{"compound": "N2(ads) on Ru(0001) precovered with cyclopentadienyl (Cp) groups at 1.9 per nm²", "system": "supercell area of 1.59 nm²", "method": "rev-vdW-DF2", "remark": "this method missed its lab check on clean surfaces; the clean surface's cell may differ in width", "change in adsorption energy from the clean surface (positive if weaker) [eV]": -0.12}